Computed values

r²SCAN+rVV10 run on amorphous Ta2O5 surface with an OH density of 4.7 nm⁻², reaction C2H3O2* + H2O → AcOH + OH* at a full inhibitor layer of acetic acid (bound by AcOH + OH* → C2H3O2* + H2O; 3.9 per nm²), supercell area of 1.27 nm² (remark: one patch of a glass that a learned potential made; the reference surface relaxed to a lower form; the slab has a lower form) finished: length of the new O-Ta bond in the product = 1.88 Å